Computed values

Q: What does PBEsol give for Co<sub>In</sub> in indium gallium zinc oxide in R3m (ordered host, defect in charge state 0) (remark: its small supercell probably lowers the symmetry)?
A: The distance from Co to O (the 4 nearest O) is 1.98 Å, the stretching force constant between Co and O (the 4 nearest O) is 3.3 eV/Å², the distance from Co to O (the 5th to 6th nearest O) is 1.98 Å and the stretching force constant between Co and O (the 5th to 6th nearest O) is 2.8 eV/Å².